{"formula": "Y2SnSb", "sg": "Cmcm", "xc": "r²SCAN+rVV10", "bulk modulus B [GPa]": 67}